DFT results

Task: estimate the r2SCAN result for a Si vacancy near the interface of SiO2 on the polar faces of 4H-SiC (model 3) (5.8 Å into the 4H-SiC from interface 1, the Si face, (0001), of 4H-SiC against SiO2, at a site bonded to 4 C) (remark: one site in one model; the defect moves or rebonds away from this site; includes a wider rearrangement of the stack; the same calculation in HSE06 missed its lab check).
Answer: Fermi level above the 4H-SiC VBM at which charge states +2 and +1 have equal formation energy 0.96 eV and Fermi level above the 4H-SiC VBM at which charge states +1 and 0 have equal formation energy 1.67 eV